DFT results

According to PBE+U, trigonal MnZnO2 (#156) (spins ferromagnetic) has an average DOS within approximately ±0.4 eV of the Fermi level of 0.036 states/eV per atom, a spin polarization near EF of 73.74 % and a maximum spin magnetic moment on a single atom of 4.469 μB.

At the PBE0@PBE level, tetragonal BaPbSr2Hf4O12 (#139) (+0.5% biaxial strain in the (001) plane) shows a theoretical minimum vertical band gap of 6.014 eV.